1. CH2C(O)CHNCH* → CH2C(O)CHNC* + H* on Cu(111): rev-vdW-DF2 (remark: not checked against measurements) energy of reaction with all species adsorbed separately 0.16 eV
2. quartz (silica) [P3221], complex formed by interstitial fluorine and carbon on the oxygen site, charge state -1, C1 symmetry: HSE06 at r²SCAN's lattice d(F–C) at the defect 1.435 Å